crystal, space group, case, functional, remark, result
M'-LuTaO4, -, "lutetium-site molybdenum (Mo(Lu)), 1 in 4", hybrid DFT (HSE06), doubtful: it includes the strain energy of another functional's geometry, ΔE_sub 5.7 eV
tetragonal Y2IrPd3Ga4, No. 115, -, DFT (r2SCAN), -, a 4.183 angstrom; lattice parameter c 10.37 angstrom